{"compound": "calcium copper oxide (CaCuO2)", "space_group": "P2_1/m, monoclinic", "system": "at 6 GPa", "method": "r2SCAN", "longest distance from Cu to its first shell of neighbours [Å]": 1.862, "change in volume [%]": -6.372}
{"compound": "nickel silver copper germanide (NiAgCu12Ge2)", "space_group": "Imm2, orthorhombic", "system": "-1.2% biaxial strain in the (001) plane", "method": "r2SCAN", "longest distance from Cu to its first shell of neighbours [Å]": 2.691, "strain normal to the (001) plane [%]": 1.268}
{"compound": "In2Cu2Hf2Se5S", "space_group": "Pm, monoclinic", "system": "+1.5% uniaxial strain along [100]", "method": "r2SCAN", "longest distance from Cu to its first shell of neighbours [Å]": 2.663, "mean transverse strain [%]": -0.404}
{"compound": "Ag9Cu intermetallic", "space_group": "C2/m, monoclinic", "system": "at 4 GPa", "method": "r2SCAN", "longest distance from Cu to its first shell of neighbours [Å]": 2.882, "change in volume [%]": -3.342}
{"compound": "yttrium cobalt copper sulfide (Y4CoCuS2)", "space_group": "Amm2, orthorhombic", "system": "-3% biaxial strain in the (001) plane", "method": "r2SCAN", "longest distance from Cu to its first shell of neighbours [Å]": 2.454, "strain normal to the (001) plane [%]": 2.261}
{"compound": "La2Cu2Au3 intermetallic", "space_group": "C2/m, monoclinic", "system": "at 1 GPa", "method": "r2SCAN", "longest distance from Cu to its first shell of neighbours [Å]": 3.473, "change in volume [%]": -1.065}
{"compound": "lutetium copper oxide (Lu3CuO6)", "space_group": "P-1, triclinic", "system": "+3% uniaxial strain along [010]", "method": "r2SCAN", "longest distance from Cu to its first shell of neighbours [Å]": 1.910, "mean transverse strain [%]": -0.785}
{"compound": "CoNiAgCu intermetallic", "space_group": "Pmm2, orthorhombic", "system": "+0.5% uniaxial strain along [001]", "method": "PBEsol", "longest distance from Cu to its first shell of neighbours [Å]": 2.590, "mean transverse strain [%]": -0.173}
{"compound": "Cu2HgSnSe2S2", "space_group": "Fmm2, orthorhombic", "system": "+0.8% biaxial strain in the (001) plane", "method": "r2SCAN", "longest distance from Cu to its first shell of neighbours [Å]": 2.437, "strain normal to the (001) plane [%]": -1.062}
{"compound": "Fr3RbCu4 intermetallic", "space_group": "Pmmm, orthorhombic", "method": "r2SCAN", "longest distance from Cu to its first shell of neighbours [Å]": 4.412}
{"compound": "Cu2ZnGeS3Te", "space_group": "P1, triclinic", "system": "at 4 GPa", "method": "HSE06", "longest distance from Cu to its first shell of neighbours [Å]": 2.557, "change in volume [%]": -5.265}
{"compound": "CaCu4SbAs", "space_group": "Cmmm", "system": "at 3 GPa", "method": "r2SCAN", "longest distance from Cu to its first shell of neighbours [Å]": 2.855, "change in volume [%]": -3.081}
{"compound": "Pd6CuAuIn2", "space_group": "P-1", "method": "r2SCAN", "longest distance from Cu to its first shell of neighbours [Å]": 3.022}
{"compound": "Pd3Cu3Au2 intermetallic", "space_group": "Cmmm, orthorhombic", "system": "+1% biaxial strain in the (001) plane", "method": "r2SCAN", "longest distance from Cu to its first shell of neighbours [Å]": 2.822, "strain normal to the (001) plane [%]": -1.478}
{"compound": "copper molybdate-III", "system": "-1% biaxial strain in the (001) plane", "method": "r2SCAN", "longest distance from Cu to its first shell of neighbours [Å]": 1.992, "strain normal to the (001) plane [%]": 1.018}
{"compound": "Ca2Cu3PdGe2P2", "space_group": "C2, monoclinic", "system": "+2.4% biaxial strain in the (001) plane", "method": "r2SCAN", "longest distance from Cu to its first shell of neighbours [Å]": 2.485, "strain normal to the (001) plane [%]": -2.101}
{"compound": "Cu2Ni3Sn2 intermetallic", "space_group": "C2/m, monoclinic", "system": "at 3 GPa", "method": "r2SCAN", "longest distance from Cu to its first shell of neighbours [Å]": 2.761, "change in volume [%]": -2.546}
{"compound": "Ir3Fe3Cu2 intermetallic", "space_group": "Cmmm, orthorhombic", "system": "-2.4% biaxial strain in the (001) plane", "method": "PBEsol", "longest distance from Cu to its first shell of neighbours [Å]": 2.651, "strain normal to the (001) plane [%]": 2.731}
{"compound": "calcium cobalt copper oxide (Ca2Co2CuO5)", "space_group": "Amm2, orthorhombic", "method": "r2SCAN", "longest distance from Cu to its first shell of neighbours [Å]": 1.943}
{"compound": "Cu2CdSiSe2Te2", "space_group": "Fmm2, orthorhombic", "system": "-0.75% biaxial strain in the (100) plane", "method": "HSE06", "longest distance from Cu to its first shell of neighbours [Å]": 2.572, "strain normal to the (100) plane [%]": 0.701}
{"compound": "NiRuCu3", "space_group": "Imm2", "method": "r2SCAN", "longest distance from Cu to its first shell of neighbours [Å]": 2.645}
{"compound": "strontium copper indium sulfide (SrCuInS3)", "space_group": "Cmcm, orthorhombic", "system": "-0.5% uniaxial strain along [001]", "method": "r2SCAN", "longest distance from Cu to its first shell of neighbours [Å]": 2.371, "mean transverse strain [%]": 0.133}
{"compound": "NbCu2CoAl2 intermetallic", "space_group": "Pmma, orthorhombic", "method": "r2SCAN", "longest distance from Cu to its first shell of neighbours [Å]": 3.059}
{"compound": "Pt5Cu2Al7 intermetallic", "space_group": "Cmmm, orthorhombic", "system": "-2.4% biaxial strain in the (001) plane", "method": "r2SCAN", "longest distance from Cu to its first shell of neighbours [Å]": 2.824, "strain normal to the (001) plane [%]": 3.619}
{"compound": "ZrCuAl intermetallic", "space_group": "Imma, orthorhombic", "system": "-3% uniaxial strain along [010]", "method": "r2SCAN", "longest distance from Cu to its first shell of neighbours [Å]": 2.575, "mean transverse strain [%]": 0.631}
{"compound": "CuAg5 intermetallic", "space_group": "Cmmm, orthorhombic", "system": "+1.5% biaxial strain in the (001) plane", "method": "r2SCAN", "longest distance from Cu to its first shell of neighbours [Å]": 2.861, "strain normal to the (001) plane [%]": -2.446}
{"compound": "Pd6AuCu2Sn3 intermetallic", "space_group": "Pmmm, orthorhombic", "method": "r2SCAN", "longest distance from Cu to its first shell of neighbours [Å]": 2.832}
{"compound": "Pt2NiCu9 intermetallic", "space_group": "Cmmm, orthorhombic", "system": "+4.5% biaxial strain in the (001) plane", "method": "r2SCAN", "longest distance from Cu to its first shell of neighbours [Å]": 2.816, "strain normal to the (001) plane [%]": -7.189}
{"compound": "epsilon-Cu3Sn", "space_group": "Pmmn, orthorhombic", "method": "r2SCAN", "longest distance from Cu to its first shell of neighbours [Å]": 2.967}
{"compound": "RhCu4Al5", "space_group": "C2/m", "system": "+1.5% biaxial strain in the (010) plane", "method": "r2SCAN", "longest distance from Cu to its first shell of neighbours [Å]": 2.875, "strain normal to the (010) plane [%]": -0.902}
{"compound": "Ni2Ag2Cu3Al3 intermetallic", "space_group": "Cm, monoclinic", "system": "at 12 GPa", "method": "r2SCAN", "longest distance from Cu to its first shell of neighbours [Å]": 2.860, "change in volume [%]": -7.453}
{"compound": "lanthanum copper nitride (La2CuN3)", "space_group": "Immm, orthorhombic", "system": "-1.2% biaxial strain in the (100) plane", "method": "r2SCAN", "longest distance from Cu to its first shell of neighbours [Å]": 1.971, "strain normal to the (100) plane [%]": 0.942}